| compound | symmetry | theory | share of the lattice thermal conductivity in r2SCAN with dispersion forces at 300 K that is left in grains of 50 nm [%] |
|---|---|---|---|
| ZrGeTe3 | Pnma | r2SCAN+rVV10 | 69.7 |